Computed values

At the LDA on r²SCAN+rVV10 geometries level, a free-standing (101) slab of polar orthorhombic (Pca21) HfO2 with 6 cation layers (polar axis along c, clean surfaces) (remark: not checked against measurements; includes the effect of the field from its faces' net charge; it may have no barrier to the lower form; only metastable) shows a slab energy in excess of the bulk crystal divided by the total area of both surfaces of 2.194 J m⁻² and a ΔE vs. bulk monoclinic (P21/c) of 879.2 meV per cation.
At the r²SCAN on r²SCAN+rVV10 geometries level, a t-ZrO2 (001) slab in vacuum (P42/nmc, 6 cation layers) (reference cell for hkl: 3.6 × 3.6 × 5.2 Å, adsorbate loading per face: 1 NH3 per 26 Å²) (remark: not checked against measurements; the film left that phase as it relaxed, and what it became depends on the search) shows a surface excess energy per unit area relative to the parent crystal and gaseous NH3 at 0 K, averaged over both sides of 0.762 J m⁻², a relative energy (references: bulk monoclinic P21/c and free NH3, 0 K) of 284.7 meV per cation and an E_ads per NH3 on the clean slab (negative if exothermic) of -1.004 eV.
At the r²SCAN+rVV10 level, a free-standing (001) slab of polar orthorhombic (Pca21) Hf0.5Zr0.5O2 with 6 cation layers (polar axis c, Hf and Zr in alternate planes, at -1.5% biaxial strain, bare, faces named by its polarization as cut) (remark: not checked against measurements; the film left that phase as it relaxed, and what it became depends on the search) shows a slab excess energy over the equally strained bulk, divided by the combined area of both faces of 1.737 J m⁻², a relative energy (unstrained monoclinic P21/c bulk taken as zero) of 526.6 meV per cation and an E_vac at the face with positive polarisation charge referenced to E_vac at the face with negative polarisation charge of 0.00 eV.